At the HSE06 on r²SCAN geometries level, an O atom (bonded to 3 In; 3.35 Å from the defect) at interstitial H (charge -1; as a hydroxyl; nearest metals Ga at 2.3 Å, Ga at 2.8 Å, In at 3.3 Å, In at 3.3 Å and In at 3.6 Å) in melt-quenched amorphous InGaZnO4 (quench rate 270 K/ps) (remark: such values missed their lab check; a learned potential made the glass; metals trap two of the electrons, and in HSE06 such forms are almost never as stable as charge +1) shows a ¹⁷O NMR quadrupolar coupling parameter C_Q of 4.85 MHz.